First-principles data

We ran DFT-r2SCAN on BaSe2 (C2/c) and found that its non-SOC r2SCAN band gap is 1.04 eV.